- Zr diffusion along the Σ7 (21-30)[0001] symmetric tilt grain boundary in hcp Ru: r2SCAN meta-GGA (remark: this method missed its lab check; may depend on the cell's width) minimum activation energy over directions, referenced to bulk diffusion -0.87 eV, activation energy in the easiest direction minus the bulk value, plus the segregation energy -3.04 eV